DFT results

Task: estimate the hybrid DFT (HSE06) result for an O vacancy occupied by two H in amorphous In-Ga oxide with In:Ga = 1:2 (site-averaged) (remark: a learned potential made the glass; not checked against measurements).
Answer: reaction energy per H atom for vacancy filling by H2 gas (negative if favourable), vacancy charge +2 empty and 0 filled, E_F at the conduction band minimum 0.10 eV

Task: estimate the DD-PBE0 result for one H substituting for O in amorphous In-Sn-Zn oxide (In:Sn:Zn = 1:1:1) (site-averaged) (remark: a learned potential made the glass; not checked against measurements).
Answer: reaction energy per H atom for vacancy filling by H2 gas (negative if favourable), vacancy charge 0 empty and +1 filled, E_F at the conduction band minimum -0.13 eV and reaction energy per H atom for vacancy filling by H2 gas (negative if favourable), vacancy charge +2 empty and +1 filled, E_F at the conduction band minimum -0.58 eV

Q: What does HISS give for an O vacancy occupied by two H in amorphous Ga-Zn oxide with Ga:Zn = 1:5 (site-averaged) (remark: a learned potential made the glass; not checked against measurements)?
A: The reaction energy per H atom for vacancy filling by H2 gas (negative if favourable), vacancy charge 0 empty and 0 filled, E_F at the conduction band minimum is -0.23 eV and the reaction energy per H atom for vacancy filling by H2 gas (negative if favourable), vacancy charge +2 empty and 0 filled, E_F at the conduction band minimum is -0.99 eV.